When gaseous NiCl2(OH2) (name: aquadichloronickel) is calculated with r²SCAN-D4//ωB97X-D3(BJ) (remark: not checked against measurements; this method's vertical and adiabatic electronic energies are in an impossible order, so at least one is poor), the vertical ionization energy is 9.76 eV and the adiabatic ionisation energy is 9.95 eV.

When the etch step (*Ge)2(*GeH)Ge• + NF3(g) → (*Ge)2(*GeH)GeF + NF2(g) (the dangling bond taking F from NF3) on Ge(100)-(2×1), with one H on each dimer atom (1.28 nm² cell) is calculated with r²SCAN+rVV10 (remark: this method missed its lab check on barriers; semilocal DFT tends to lower or remove radicals' barriers), the energy barrier from the adsorbed reactants to the transition state is 0.18 eV, the E(TS) − E(separated reactants) is 0.02 eV, the reverse barrier from the adsorbed products is 2.46 eV and the overall barrier height (greatest energy of any state above any preceding one, desorption steps included) is 0.18 eV.

We ran PBEsol on r²SCAN geometries on Ga on Si's site in WSi2 (I4/mmm) (rich limits set by the pure elements or spontaneous vacancies, ignoring other compounds) (remark: not checked against measurements; may not be converged with the cell's size) and found that its heat of solution of bulk gallium at the W-rich limit is -0.13 eV and its heat of solution of bulk gallium at the Si-rich limit is 0.54 eV.

When an O atom (of a hydroxyl; neighbours Ga at 1.92 Å (which has 4 O), Zn at 2.01 Å (4 O), Zn at 2.28 Å (5 O); H at 1.025 Å; 1.02 Å from the defect) at interstitial H (charge +1; as a hydroxyl; nearest metals Ga at 2.2 Å, Ga at 2.4 Å, Zn at 2.5 Å, Zn at 2.7 Å and Zn at 2.9 Å) in amorphous Ga-Zn-O with Ga:Zn = 1:2 is calculated with r²SCAN with half a core hole (remark: such values missed their lab check; a learned potential made the glass), the O K-edge absorption onset shift relative to the same atom without the defect is 1.68 eV and the O K-edge XAS spectral centroid relative to that of the same atom in the absence of the defect is 1.05 eV.

When P63mc 4H-SiC with 1.56% substitution of C by Tl (7.6×10²⁰ cm⁻³) (dopants: neutral and periodic, site: hexagonal, neighbors: 4 Si, lattice: undoped r2SCAN, site symmetry: 3m, SOC: off) is calculated with HSE06 on r²SCAN geometries (remark: not checked against measurements; another form is close in energy, and other methods may prefer it), the calculated average majority-spin in-gap impurity band energy relative to the VBM is 1.42 eV, the calculated E_bottom(in-gap impurity band, majority spin) − EV is 1.20 eV, the calculated in-gap impurity band (IB) upper edge for majority spin (VBM = 0) is 1.73 eV, the majority-spin in-gap impurity band (IB) filling factor is 100 %, the in-gap IB weight on Tl (majority spin, ↑) is 31 % and the weight of the majority-spin in-gap impurity band on the neighbors of Tl is 25 %.

When the reaction N(surface) + 3/2 F2(g) → 3 F(surface) + 1/2 N2(g) on initially bare ZrN(100), after replacing 7.2 N per nm² by 3 F each (0.84 nm² cell) is calculated with r²SCAN+rVV10 (remark: not checked against measurements; a rebuilt layer, which a real surface needn't reach), the mean energy of reaction for building up this coverage from zero is -11.56 eV.

We ran r²SCAN molecular dynamics on the recoil ejection of HfF from the surface of hydroxylated monoclinic HfO2(001), with 7.6 bridging OH per nm², then modified (OH replaced by F: 5.7 per nm²) (outward-normal kick to the whole HfF group incl. shared ligands, 4 Hf-O, 1 Hf-F and 1 F-Hf bonds to the surface, Hf 1.16 Å below the highest atom, 1.06 nm² cell, 0 K) (remark: not checked against measurements; may be off, as the trajectory didn't conserve energy well; it passes close to another atom; the threshold for a recoil of one of its atoms alone could be quite different) and found that its threshold recoil energy at which the Hf leaves as HfF2O is 16.0 eV.

We ran DFT (r2SCAN) on a N2 molecule at an interstitial site in amorphous InGaZnO with an In:Ga:Zn ratio of 1:1:2 (void-adjacent site where it sits as molecular N2 in charge state 0, neither N bonded to a metal, EF at the CBM, relative to N2 gas) (remark: a learned potential made the glass; not checked against measurements; without dispersion; one site in one model) and found that its formation energy of the defect in the 0 charge state is 0.63 eV.

We ran a mean-field microkinetic model on optB88-vdW//rev-vdW-DF2 (worse than guessing on published processes) on thermal ALD of Ru on Ru(0001) from Ru(CH2CHCH2)2(cod), then N2O (doses: 10 Pa for 2 s then 100 Pa for 10 s, with 5 s purges, cod: 1,5-cyclooctadiene) (remark: this model missed its lab check; the model has no sink for the precursor's carbon, so any that stays limits growth; self-limited growth, with solid C favoured) and found that its net Ru gain per ALD cycle at a substrate temperature of 300 °C is 0.26 atoms/nm².

When a Si atom (bonded to 3 H and N; one of 2 alike) of intact adsorbed trisilylamine on hydroxyl-covered monoclinic ZrO2(-111) with a bridging OH density of 4.5 × 10¹⁴ cm⁻² (adsorbate coverage of 0.75 per nm²) is calculated with r²SCAN on r²SCAN+rVV10 geometries, the initial-state Bader charge of Si (no core hole) is 2.75 e, the QTAIM charge of Si in the presence of the core hole, including the hole's charge is 2.04 e, the Bader electron gain ΔN of the adsorbate in response to core ionization (overestimates the transferred charge) is 0.20 and the initial-state ΔBE(Si 2p3/2) range across like atoms (max − min) is 0.05 eV.

When an Al atom (bonded to 5 O at 1.81 to 2.11 Å; 2.0 Å from the defect's centre; 2.5 Å into the amorphous Al2O3 from the interface) at an O vacancy (charge 0; 1.9 Å into the amorphous Al2O3 from the interface) in a stack of amorphous InGa3Zn2O8 capped with amorphous Al2O3 is calculated with r²SCAN ΔSCF on HSE06 geometries (remark: atoms' shifts narrowly missed their lab check; one small model of the interface; the frozen core made Al's shifts 12% off in test molecules), the XPS binding-energy shift of Al 2p from the same atom's defect-free value is 0.53 eV.

We ran harmonic transition-state theory on RPBE//rev-vdW-DF2 on the reaction Cu(acac)2* → Cu(CH3C(O)CHC(CH2)O)(acac)* + H* on Al-terminated θ-CuAl2(001) (acac: acetylacetonate) (remark: the surface itself rearranges; it probably has a faster way to split) and found that its base-10 logarithm of the forward reaction rate constant in s⁻¹ at 200 °C is 5.7, its base-10 logarithm of the forward reaction rate constant in s⁻¹ at 300 °C is 7.1 and its base-10 logarithm of the forward reaction rate constant in s⁻¹ at 400 °C is 8.0.